Computed values

bare Mo(110), MoO2Cl2 adsorbed on a full inhibitor layer of pivalic acid (bound by tBuCOOH → C5H9O* + O* + ½ H2; 2.6 per nm²), 1.54 nm² cell by transition-state theory on optB88-vdW//r2SCAN+rVV10 (remark: not checked against measurements; it binds more strongly between the inhibitors; with estimated vibrations) → log10 of the rate constant for non-dissociative desorption in s⁻¹ at 250 °C 12.7
2H-AlN, Li-on-Al substitution next to a B-on-Al substitution, most stable geometry for each charge state by HSE06 (remark: not checked against measurements) → E_f(strained) − E_f(unstrained) for q = -1 at EF = E_VBM, hydrostatic ΔV/V0 = -1.5% -127 meV, E_f(strained) − E_f(unstrained) for q = -1 at EF = E_VBM, hydrostatic ΔV/V0 = +1.5% 113 meV, strain-induced shift in formation energy under -2% in-plane biaxial strain on (001), q = -1, EF = E_VBM -78 meV, strain-induced shift in formation energy under +2% in-plane biaxial strain on (001), q = -1, EF = E_VBM -48 meV, change in defect formation energy at -1% strain under uniaxial stress along [100] for charge state -1, most favorable orientation, Fermi level at the VBM -20 meV, change in defect formation energy at +1% strain under uniaxial stress along [100] for charge state -1, most favorable orientation, Fermi level at the VBM -28 meV